Computed values

Q: What does harmonic transition-state theory on optB88-vdW//rev-vdW-DF2 give for the reaction RuCp2* + O* → Ru(cyclo[CCHCHCHCH])(Cp)* + OH* on Ru(10-15) precovered with 8.9 O per nm² (lateral cell area: 1.69 nm²) (remark: the same calculation in rev-vdW-DF2 missed its lab check on clean surfaces' barriers; the layer rearranges into a higher form than its reference, and a lower one may exist; an adsorbate's ring lies on the surface, and has nearly left its metal; the layer rearranges into a lower form than its reference; the layer has a lower arrangement that the search missed; the barrier may be far too high, as the path may not begin at the reactant's lowest pose; the search may have missed a lower arrangement of the layer; may be too fast, as any rise to the separated fragments isn't counted)?
A: The 200 °C forward rate constant per site at unit coverages, log10(k/s⁻¹) is -3.1, the 300 °C forward rate constant per site at unit coverages, log10(k/s⁻¹) is -0.3 and the 400 °C forward rate constant per site at unit coverages, log10(k/s⁻¹) is 1.6.

Task: estimate the r²SCAN+rVV10 result for acetic acid adsorbed on bare Ag(111) (coverage 0.87 per nm², intact) (remark: this method missed its lab check).
Answer: Ead (negative values indicate attraction to the surface) -0.53 eV